Computed values

amorphous InGaZnO4 of low density (5.53 g/cm³), In atom (neighbours O at 2.08, 2.13, 2.14, 2.41 and 2.58 Å; nearest metal Ga at 3.10 Å; 1.93 Å from the defect) with the most spin in its sphere at an O vacancy holding one H (charge 0; as H on metal; the missing O was bonded to 3 In and 1 Ga; nearest metals In at 1.9 Å, Zn at 2.1 Å, In at 2.3 Å, Ga at 3.0 Å and Ga at 3.5 Å) by HSE06 on r2SCAN geometries (remark: not checked against measurements; a learned potential made the glass; this method's Ga and In couplings were 30 to 70% too small in two measured radicals; the isotropic part lacks core polarization; this form is never the stable one in HSE06) -> Fermi contact term for ¹¹⁵In 4199 MHz, smallest-magnitude principal value of the ¹¹⁵In hyperfine tensor 4123 MHz, ¹¹⁵In HFCC (intermediate-magnitude principal component) 4130 MHz, principal value of A(¹¹⁵In) with the largest magnitude 4343 MHz